First-principles data

additional He atom in a-TiN, zero-point energy omitted, average of the model structures / RPBE on rescaled r²SCAN geometries (remark: not checked against measurements; for H in metallic glasses such barriers are mostly above the measured ones; a learned potential made the glass) / E$_{a}$,perm per atom (He gas reference) 3.09 eV / energy barrier to diffusion E$_{diff}$ 2.05 eV
the aqueous cleavage of the Si-N bond of Si(NH2)2(OH)-NH2 (a cluster model of silicon nitride) by two HF, 3 further explicit waters, etchant at 1 mol/L, its parts already together, an alternative to the lowest path found, associative path / r²SCAN-D4/SMD//B3LYP-D4 (remark: this method missed its lab check; ωB97M-V's Si-N barriers are far below those from measured etch rates) / largest free energy barrier at 25 °C measured from the reactants or any preceding minimum 50.4 kJ/mol
O-vacancy defect near the interface of an amorphous La$_{2}$O$_{3}$ film on amorphous SiO$_{2}$, d = 2.2 Å from interface 2 into a-La$_{2}$O$_{3}$, local coordination 4 × La / r2SCAN (remark: one site in one model; shallow levels aren't counted; a lower structure may be missing) / stable charge state at the VBM of amorphous La$_{2}$O$_{3}$ 2 e / equilibrium charge state at E$_{F}$ = E$_{C}$ in a-La$_{2}$O$_{3}$ 0.00 e
silicon vacancy close to the Si(001)/Al$_{2}$O$_{3}$ interface, 0.2 Å into the Si from interface 1, the upper (001) face of Si against Al2O3, at a site bonded to 2 O + 2 Si / HISS (remark: one site in one model; one charge is only metastable; includes a wider rearrangement of the stack; its rebonding leaves an atom further out short of a bond; not converged with the cell's size; the same calculation in HSE06 missed its lab check) / (0/-1) charge transition level above the Si VBM 2.01 eV
a-GeO$_{2}$, reaction Ge-O + HBr → Ge-Br + H-O of one molecule with one Ge-O bond, one bond chosen as representative, 1.76 Å long, coordination 4 O at the attacked Ge and 2 Ge at the leaving O, angle at that O 116° / rev-vdW-DF2 on r²SCAN+rVV10 geometries (remark: the same calculation in r2SCAN+rVV10 missed its lab check on reaction energies; a learned potential made the glass; the attacked bond doesn't fully break) / ΔE$_{rxn}$ (vs. free molecule + empty glass, negative = favourable) 0.44 eV
beta-Si3N4 (P63/m), P on Si's site next to interstitial O, net spin 0 μB at charge +1 and 1 μB at charge 0, in a metastable form at charge 0 / r2SCAN (remark: the pair isn't bound at some charges; the carrier changes its orbital on the way; such barriers missed their lab check, and real ones can be far lower) / Marcus electron-capture barrier, q = +1 0.00 eV / classical h⁺ capture barrier (CCD curve crossing, q$_{initial}$ = 0) 0.42 eV / nonradiative hole capture barrier in the Marcus approximation, charge state 0 before capture 0.51 eV
aqueous cleavage of the Si-Si bond of Si(OH)3-SiH2CH3 (a cluster model of carbon-doped silicon) by water, associative pathway in pure water, 3 extra explicit H2O / DLPNO-CCSD(T)/CBS//B3LYP-D4 plus ωB97M-V/SMD solvation (remark: this method missed its lab check; the change with temperature is unreliable) / log10(k$_{Eyring}$/s⁻¹) per bond at 80 °C in pure water -8.7 / log10(k$_{Eyring}$/s⁻¹) per bond at 160 °C in pure water -6.4
HfO2 (Pca21), Al on Hf's site next to Ta on Hf's site, charge +1, spin 1/2, about C1 symmetry, nucleus: Hf with 7 O at 2.04 to 2.26 Å, 3.68 Å from the atom with the most spin / r²SCAN on HSE06 geometries (remark: the electron may be partly the host's own; the isotropic part lacks core polarization) / ¹⁷⁷Hf Fermi contact hyperfine interaction -7.26 MHz / dipolar ¹⁷⁷Hf hyperfine coupling constant T (A∥ = a$_{iso}$ + 2T) 0.17 MHz
Lu-substituted polar orthorhombic Hf$_{0.5}$Zr$_{0.5}$O$_{2}$ with Lu on 6.25% of cation sites and 1.56% of the O sites vacant to compensate it, (111)-oriented film at 0% epitaxial strain, biaxial, one Hf$_{15}$Zr$_{15}$Lu$_{2}$O$_{63}$ special quasirandom structure, uniform switching through the t-phase / r2SCAN (remark: not checked against measurements; probably an upper bound) / polarisation switching barrier 47.9 meV per formula unit
α-cristobalite SiO$_{2}$(101) with a single-silanol density of 4.9 nm⁻², reaction O-H* + SiMe(OMe)3 + MeNH2 → O-SiMe(OMe)2* + MeOH + MeNH2 (first ligand exchange), lateral cell size 1.63 nm² / HSE06-D3(BJ)//r²SCAN+rVV10 (remark: not checked against measurements) / E$_{coads}$ of both molecules prior to reaction, negative for binding -1.90 eV / final-state energy with the by-product desorbed, referenced to the isolated reactants -0.67 eV / overall reaction energy at the most favourable site found (isolated reactants → isolated products) -0.94 eV / ΔE (separated reactants → adsorbed products, before desorption) -1.74 eV / joint desorption energy of the two gaseous products 1.07 eV
otherwise H-terminated GaN(0001), reaction SiH2Cl2(g) + NH2* → NH(SiH2Cl)* + HCl(g) (exchange with a surface group; the molecule's Si atom gives one of its own H atoms to the leaving group, and takes the surface's) at a surface Ga atom, H coverage of 3/4 monolayer, adjacent Ga-H group, surface supercell of 1.05 nm² / r²SCAN+rVV10 (remark: other bonds change too; the saddle covers only a later part of the step; the surface rearranged as it relaxed) / lower bound on the size of the imaginary frequency along the reaction coordinate at the TS 172 cm⁻¹
transition state for diffusion of O into the N-terminated ε-TaN(10-11) surface, 4.8 atoms of O per nm² adsorbed (4 per cell), weakest-bound atom between its most favourable site at most 2.15 Å below the surface and its most favourable site 2.15–4.3 Å below, the others remaining on the surface / rev-vdW-DF2 (remark: the saddle leads to a state with a displaced host atom) / lower transverse-mode frequency of oxygen in the rigid-lattice approximation 655 cm⁻¹ / larger of the two oxygen normal-mode frequencies transverse to the reaction path with the host immobilized 754 cm⁻¹
baddeleyite (ZrO$_{2}$), complex of Al at the Zr position and La at the Zr position, charge -1, spin 1/2, about C1 symmetry, nucleus: Zr with 7 O at 2.08 to 2.22 Å, 3.1 Å from the atom with the most spin / DD-PBE0 on HSE06 geometries (remark: this charge is never the stable one; the isotropic part is numerically unsure by about 3 MHz; the isotropic part lacks core polarization) / ⁹¹Zr isotropic hyperfine coupling constant 5.52 MHz
amorphous Ga2O3, Ga atom (bonded to 5 O at 1.84 to 2.23 Å), defect-free, quenched sample 8 / LAK on r²SCAN geometries (remark: such values missed their lab check; a learned potential made the glass) / nuclear quadrupole coupling constant C_Q of ⁷¹Ga 16.2 MHz
gas-phase dissociation Pt(CO)3(py)⁺ → Pt(CO)2(py) + CO⁺, py: pyridine / ωB97M-V//ωB97X-D3(BJ) (remark: not checked against measurements) / dissociation energy D_0 7.85 eV
A-type La$_{2}$O$_{3}$, Co at the La position, charge -1, spin 3/2, about C3v symmetry, nucleus: La with 7 O at 2.37 to 2.84 Å, 3.92 Å from the atom with the most spin, mean of 6 alike / DD-PBE0 on HSE06 geometries / Voronoi spin population of the atom 0.003 electrons
Pd(111) + 1.0 Br nm⁻² (terrace), etch step *Pd + *Br → PdBr(g) (the Pd is an adatom, and takes Br from the terrace), A = 1.05 nm² per surface cell / r²SCAN+rVV10 (remark: not checked against measurements; a higher saddle may lie on the way; r2SCAN+rVV10's magnetism here may be an artefact; the open-shell product is less sure) / effective barrier including desorption, defined as the largest rise from any state to a later state 3.61 eV
bare TiN(100), one impact of a neutral 25 eV O atom, incident along the normal, aimed at a point 0.1 Å from the highest Ti atom, on a line that passes 0.10 Å from Ti 0.2 Å below the top and 0.10 Å from N 2.2 Å below the top, slab at 0 K, depths below the host's highest atom, negative above it / r²SCAN molecular dynamics (remark: the pseudopotentials make the closest collision's repulsion too high; one trajectory, not a mean) / potential energy change at 0.5 fs -0.34 eV / potential energy change at 4.1 fs -1.48 eV / potential energy change at 7.6 fs -3.65 eV / potential energy change at 11 fs 2.47 eV / potential energy change at 13 fs 20.13 eV / potential energy change at 18.4 fs -1.72 eV
Co (Fm$\bar{3}$m, no. 225), Mn_Co + O_i defect complex, 108-site supercell, pair separation 1.94 Å, 4 common host neighbors, O coordinated by 5 Co / RPBE on rescaled r²SCAN geometries (remark: not checked against measurements; the functionals find different magnetic states) / binding energy (positive for attraction) 0.221 eV
zinc-blende InAs (F-43m), Br on As's site, charge +2 / r2SCAN / Br–In distance to the 4 nearest In neighbors 3.00 Å
boron in place of an titanium atom in amorphous TiSi, site average / r2SCAN (remark: not checked against measurements; a learned potential made the glass; some hops differ from the host atom's; only 2 sites gave a value; sites were chosen for an easy hop of the host's atom) / dopant–vacancy pair binding energy, adjacent Ti vacancy, positive if attractive 0.39 eV / excess activation energy of vacancy-mediated hopping over Ti's own (hop barrier difference less vacancy binding) -0.18 eV
MgO, C at the O position, N↑ − N↓ equivalent to 2 μB at q = 0 and 1 μB at q = -1 / HISS (remark: such values missed their lab check) / full width at half maximum of the emission band at 0 K for electron capture at charge 0 0.70 eV
the reaction Ti(CH3)(Cp)* → Ti(Cp)* + CH3* on Si/Ti-terminated Ti5Si3(0001) / rev-vdW-DF2 (remark: this method puts whole depositions too far uphill; the program warned about an electronic state) / energy change of the surface reaction, each species adsorbed on its own -0.81 eV
Ti$_{2}$CN (I4$_{1}$/amd, no. 141), vacancy-mediated In diffusion, ordered alloy, substitutional on the Ti site, paired with a Ti vacancy / PBEsol on r²SCAN geometries (remark: not checked against measurements; activation energies built on it missed their lab check) / E$_{m}$ (3D) 4.37 eV / peak energy of the highest impurity–vacancy exchange step, measured from the most strongly bound impurity–vacancy pair 2.01 eV